Within GW (G0W0 from PBE), delafossite copper(I) aluminate (R-3m) is found to have a computed direct band gap of 3.523 eV.